Simulation summary

Task: estimate the RPBE//r2SCAN+rVV10 result for a neutral Se atom on Ge's site in clean Ge(111)-2×2 with adatoms (1.66 nm² cell) (remark: r2SCAN+rVV10 missed its lab check; the dopant has lost some of that site's bonds).
Answer: adatom-site segregation energy from layer 6, negative if favorable -1.68 eV and energy change on moving the atom from the sixth layer to the second layer -1.46 eV